First-principles data

O-site N dopant in amorphous InGaZnO (In/Ga/Zn = 3/1/2), at an O site with original In–O bond lengths of 2.10, 2.18, 2.21 and 2.27 Å by r²SCAN (remark: a learned potential made the glass; not checked against measurements, and a related check on crystals missed; a single hole may be bound too weakly; one site in one model; includes a lasting rearrangement of the glass) → effective electron correlation energy (U) 0.06 eV
interstitial oxygen in amorphous indium gallium zinc oxide (In:Ga:Zn = 1:3:2), at a site where it rests at charge 0 as a peroxide ion, with O bonded to Zn at 2.06 Å, In at 2.16 Å, Zn at 2.17 Å, and O bonded to Zn at 1.94 Å, Zn at 1.99 Å by DD-PBE0 (remark: a learned potential made the glass; not checked against measurements, and a related check on crystals missed; a single hole may be bound too weakly; one site in one model) → effective electron correlation energy (U) -0.39 eV
O vacancy in the near-interface region of SiO2 on polar-face GaN, interface 2 between GaN (N face, (000-1)) and amorphous SiO2, 2.7 Å into the SiO2, 2 Si nearest neighbours by HISS (remark: one site in one model; not converged with the cell's size; the same calculation in HSE06 missed its lab check) → effective correlation energy U_eff at charge state +1 -1.31 eV
interstitial H near the interface of monoclinic HfO2(001) on amorphous SiO2, 6.3 Å into the amorphous SiO2 from interface 1, bonded to 1 O at charge +1, bonded to 1 Si at charge -1 by HSE (remark: one site in one model; its depth differs with its charge; this method missed its lab check) → effective correlation energy U_eff at charge state 0 -1.27 eV